crystal  space group  method  remark  result  measured
ZnCoNb<sub>2</sub>  P4/mmm, #123  HSE06  -  elastic stiffness c13 119.5 GPa; elastic stiffness c33 222.1 GPa; elastic stiffness c44 110.5 GPa; Voigt-Reuss-Hill Poisson ratio ν<sub>VRH</sub> 0.351; v<sub>L</sub> (polycrystal) 5.324 km s⁻¹; polycrystalline transverse sound velocity 2.549 km s⁻¹  -
Ni<sub>3</sub>Pt<sub>4</sub>Ru  I4/mmm, #139  PBEsol  -  elastic stiffness c13 203.0 GPa; elastic stiffness c33 349.7 GPa; elastic stiffness c44 140.6 GPa; largest local magnetic moment (spin contribution) 0.556 μ_B; Voigt-Reuss-Hill Poisson ratio ν<sub>VRH</sub> 0.310; v<sub>L</sub> (polycrystal) 4.998 km s⁻¹  -
VRh  P4/mmm  PBEsol  -  elastic stiffness c13 187.5 GPa; elastic stiffness c33 410.3 GPa; elastic stiffness c44 134.4 GPa; Voigt-Reuss-Hill Poisson ratio ν<sub>VRH</sub> 0.315; v<sub>L</sub> (polycrystal) 6.466 km s⁻¹; polycrystalline transverse sound velocity 3.361 km s⁻¹  -
TaOF<sub>2</sub>  P4/mmm, #123  PBEsol  -  elastic stiffness c13 30.05 GPa; elastic stiffness c33 587.2 GPa; elastic stiffness c44 25.43 GPa; Voigt-Reuss-Hill Poisson ratio ν<sub>VRH</sub> 0.353; v<sub>L</sub> (polycrystal) 5.976 km s⁻¹; polycrystalline transverse sound velocity 2.847 km s⁻¹  -
InGaFe<sub>6</sub>  P4/mmm, #123  r2SCAN  -  elastic stiffness c13 128.7 GPa; elastic stiffness c33 169.7 GPa; elastic stiffness c44 112.2 GPa; largest local magnetic moment (spin contribution) 2.695 μ_B; Voigt-Reuss-Hill Poisson ratio ν<sub>VRH</sub> 0.342  -
PdTa  P4/mmm, #123  r2SCAN  -  elastic stiffness c13 155.7 GPa; elastic stiffness c33 356.3 GPa; elastic stiffness c44 120.2 GPa; Voigt-Reuss-Hill Poisson ratio ν<sub>VRH</sub> 0.343; v<sub>L</sub> (polycrystal) 4.684 km s⁻¹; polycrystalline transverse sound velocity 2.292 km s⁻¹  -
Sn<sub>2</sub>SiGeO<sub>8</sub>  I-4m2, #119  PBEsol  -  elastic stiffness c13 137.9 GPa; elastic stiffness c33 424.7 GPa; elastic stiffness c44 73.61 GPa; Voigt-Reuss-Hill Poisson ratio ν<sub>VRH</sub> 0.319; v<sub>L</sub> (polycrystal) 7.255 km s⁻¹; polycrystalline transverse sound velocity 3.743 km s⁻¹  -
HfNF  R-3m, #166  r2SCAN  -  elastic stiffness c13 141.6 GPa; elastic stiffness c33 254.8 GPa; elastic stiffness c44 102.8 GPa; Voigt-Reuss-Hill Poisson ratio ν<sub>VRH</sub> 0.344; v<sub>L</sub> (polycrystal) 5.362 km s⁻¹; polycrystalline transverse sound velocity 2.613 km s⁻¹  -
Au<sub>2</sub>Se  P-3m1, #164  optPBE-vdW  -  elastic stiffness c13 88.90 GPa; elastic stiffness c33 108.4 GPa; elastic stiffness c44 41.66 GPa; Voigt-Reuss-Hill Poisson ratio ν<sub>VRH</sub> 0.399; v<sub>L</sub> (polycrystal) 3.053 km s⁻¹; polycrystalline transverse sound velocity 1.252 km s⁻¹  -
HfCr4Ga3  P4/mmm  PBEsol  -  elastic stiffness c13 96.39 GPa; elastic stiffness c33 180.9 GPa; elastic stiffness c44 98.75 GPa; largest local magnetic moment (spin contribution) 2.513 μ_B; Voigt-Reuss-Hill Poisson ratio ν<sub>VRH</sub> 0.280; v<sub>L</sub> (polycrystal) 5.097 km s⁻¹  -
chromium aluminum carbide (Cr<sub>2</sub>AlC)  R3m, #160  r2SCAN  -  elastic stiffness c13 113.2 GPa; elastic stiffness c33 388.0 GPa; elastic stiffness c44 144.2 GPa; Voigt-Reuss-Hill Poisson ratio ν<sub>VRH</sub> 0.210; v<sub>L</sub> (polycrystal) 8.562 km s⁻¹; polycrystalline transverse sound velocity 5.187 km s⁻¹  Cr2AlC (211 MAX phase, P63/mmc): longitudinal speed of sound = 7550 m/s, transverse speed of sound = 4770 m/s; Cr2AlC (P63/mmc): Poisson's ratio = 0.2
SrBa2As2  P-3m1  r2SCAN  -  elastic stiffness c13 23.56 GPa; elastic stiffness c33 40.80 GPa; elastic stiffness c44 20.36 GPa; Voigt-Reuss-Hill Poisson ratio ν<sub>VRH</sub> 0.328; v<sub>L</sub> (polycrystal) 3.284 km s⁻¹; polycrystalline transverse sound velocity 1.660 km s⁻¹  -
Mg<sub>2</sub>BeSe<sub>2</sub>Te  P3m1, #156  r2SCAN  -  elastic stiffness c13 32.02 GPa; elastic stiffness c33 101.3 GPa; elastic stiffness c44 17.26 GPa; Voigt-Reuss-Hill Poisson ratio ν<sub>VRH</sub> 0.317; v<sub>L</sub> (polycrystal) 4.667 km s⁻¹; polycrystalline transverse sound velocity 2.417 km s⁻¹  -
Fe7Ni2  P-3m1  r2SCAN  -  elastic stiffness c13 96.79 GPa; elastic stiffness c33 321.2 GPa; elastic stiffness c44 78.79 GPa; largest local magnetic moment (spin contribution) 3.020 μ_B; orbital moment of the most magnetic element 0.048 μ_B; Voigt-Reuss-Hill Poisson ratio ν<sub>VRH</sub> 0.291  -
Li<sub>2</sub>InNaRb<sub>4</sub>Te<sub>4</sub>  I-42m, #121  PBEsol  -  elastic stiffness c13 14.30 GPa; elastic stiffness c33 25.50 GPa; elastic stiffness c44 2.69 GPa; Voigt-Reuss-Hill Poisson ratio ν<sub>VRH</sub> 0.408; v<sub>L</sub> (polycrystal) 2.407 km s⁻¹  -
Sr<sub>2</sub>OTe  P4/nmm, #129  PBEsol  -  elastic stiffness c13 16.12 GPa; elastic stiffness c33 90.97 GPa; elastic stiffness c44 16.06 GPa; Voigt-Reuss-Hill Poisson ratio ν<sub>VRH</sub> 0.329  -
AgHf  P4/nmm, #129  vdW-DF2  -  elastic stiffness c13 84.78 GPa; elastic stiffness c33 105.4 GPa; elastic stiffness c44 61.01 GPa; Voigt-Reuss-Hill Poisson ratio ν<sub>VRH</sub> 0.321; v<sub>L</sub> (polycrystal) 3.633 km s⁻¹; polycrystalline transverse sound velocity 1.865 km s⁻¹  -
Ac2HfN2S2  I4/mmm  PBEsol  -  elastic stiffness c13 45.45 GPa; elastic stiffness c33 181.6 GPa; elastic stiffness c44 43.38 GPa; Voigt-Reuss-Hill Poisson ratio ν<sub>VRH</sub> 0.257; v<sub>L</sub> (polycrystal) 4.853 km s⁻¹; polycrystalline transverse sound velocity 2.777 km s⁻¹  -
Nb2Mg  I4/mmm  PBEsol  -  elastic stiffness c13 60.80 GPa; elastic stiffness c33 95.57 GPa; elastic stiffness c44 47.57 GPa; Voigt-Reuss-Hill Poisson ratio ν<sub>VRH</sub> 0.296; v<sub>L</sub> (polycrystal) 4.976 km s⁻¹; polycrystalline transverse sound velocity 2.680 km s⁻¹  -
SrHSeBr  P6<sub>3</sub>mc, #186  AM05  -  elastic stiffness c13 15.10 GPa; elastic stiffness c33 19.52 GPa; elastic stiffness c44 10.55 GPa; Voigt-Reuss-Hill Poisson ratio ν<sub>VRH</sub> 0.396  -
Ti<sub>4</sub>CaBa<sub>3</sub>O<sub>10</sub>  I4/mmm, #139  r2SCAN  -  elastic stiffness c13 72.25 GPa; elastic stiffness c33 165.5 GPa; elastic stiffness c44 69.13 GPa; largest local magnetic moment (spin contribution) 0.215 μ_B; Voigt-Reuss-Hill Poisson ratio ν<sub>VRH</sub> 0.261; v<sub>L</sub> (polycrystal) 6.646 km s⁻¹  -
NaCs<sub>2</sub>P  P6<sub>3</sub>/mmc, #194  r2SCAN  -  elastic stiffness c13 8.50 GPa; elastic stiffness c33 7.24 GPa; elastic stiffness c44 9.52 GPa; Voigt-Reuss-Hill Poisson ratio ν<sub>VRH</sub> 0.231; v<sub>L</sub> (polycrystal) 2.373 km s⁻¹; polycrystalline transverse sound velocity 1.404 km s⁻¹  -
NiSrSeO<sub>6</sub>  P312, #149  r2SCAN  -  elastic stiffness c13 65.28 GPa; elastic stiffness c33 157.1 GPa; elastic stiffness c44 49.24 GPa; Voigt-Reuss-Hill Poisson ratio ν<sub>VRH</sub> 0.287; v<sub>L</sub> (polycrystal) 6.479 km s⁻¹; polycrystalline transverse sound velocity 3.542 km s⁻¹  -
MgNa2SnTe4  I-4  HSE06  doubtful: it relaxed to a cell whose proportions differ from the given one's by over 8%  elastic stiffness c13 18.77 GPa; elastic stiffness c33 18.27 GPa; elastic stiffness c44 10.26 GPa; Voigt-Reuss-Hill Poisson ratio ν<sub>VRH</sub> 0.363; v<sub>L</sub> (polycrystal) 2.715 km s⁻¹; polycrystalline transverse sound velocity 1.258 km s⁻¹  -
Y2MgAl  P4/mmm  PBEsol  -  elastic stiffness c13 46.49 GPa; elastic stiffness c33 70.22 GPa; elastic stiffness c44 59.03 GPa; Voigt-Reuss-Hill Poisson ratio ν<sub>VRH</sub> 0.252; v<sub>L</sub> (polycrystal) 5.042 km s⁻¹; polycrystalline transverse sound velocity 2.902 km s⁻¹  -
AlInPSb  P3m1, #156  r2SCAN  -  elastic stiffness c13 29.49 GPa; elastic stiffness c33 131.3 GPa; elastic stiffness c44 25.31 GPa; Voigt-Reuss-Hill Poisson ratio ν<sub>VRH</sub> 0.275; Vickers hardness (empirical model) 4.880 GPa; v<sub>L</sub> (polycrystal) 4.837 km s⁻¹  -
Cs<sub>2</sub>TeCl<sub>4</sub>I<sub>2</sub>  I4/m, #87  PBEsol  -  elastic stiffness c13 9.17 GPa; elastic stiffness c33 12.02 GPa; elastic stiffness c44 6.29 GPa; Voigt-Reuss-Hill Poisson ratio ν<sub>VRH</sub> 0.299; v<sub>L</sub> (polycrystal) 2.103 km s⁻¹; polycrystalline transverse sound velocity 1.126 km s⁻¹  -
AlHg<sub>2</sub>LiSe<sub>4</sub>  I-4, #82  PBEsol  -  elastic stiffness c13 37.29 GPa; elastic stiffness c33 57.47 GPa; elastic stiffness c44 19.63 GPa; Voigt-Reuss-Hill Poisson ratio ν<sub>VRH</sub> 0.345; v<sub>L</sub> (polycrystal) 3.267 km s⁻¹; polycrystalline transverse sound velocity 1.591 km s⁻¹  -
Co4Ga3Ge  R-3m  PBEsol  -  elastic stiffness c13 126.2 GPa; elastic stiffness c33 331.9 GPa; elastic stiffness c44 62.66 GPa; largest local magnetic moment (spin contribution) 0.506 μ_B; Voigt-Reuss-Hill Poisson ratio ν<sub>VRH</sub> 0.335; v<sub>L</sub> (polycrystal) 5.599 km s⁻¹  -
TiMg<sub>2</sub>S<sub>4</sub>  P-3m1, #164  PBEsol  -  elastic stiffness c13 40.64 GPa; elastic stiffness c33 116.1 GPa; elastic stiffness c44 16.47 GPa; Voigt-Reuss-Hill Poisson ratio ν<sub>VRH</sub> 0.343; v<sub>L</sub> (polycrystal) 5.590 km s⁻¹; polycrystalline transverse sound velocity 2.735 km s⁻¹  -
V8FeCoZn2  I4/mmm  r2SCAN  doubtful  elastic stiffness c13 119.3 GPa; elastic stiffness c33 211.4 GPa; elastic stiffness c44 88.49 GPa; largest local magnetic moment (spin contribution) 1.662 μ_B; Voigt-Reuss-Hill Poisson ratio ν<sub>VRH</sub> 0.309; v<sub>L</sub> (polycrystal) 6.026 km s⁻¹  -
bismuth bromide (BiBr<sub>3</sub>)  R-3, #148  rVV10  -  elastic stiffness c13 7.92 GPa; elastic stiffness c33 21.50 GPa; elastic stiffness c44 6.67 GPa; Voigt-Reuss-Hill Poisson ratio ν<sub>VRH</sub> 0.297  -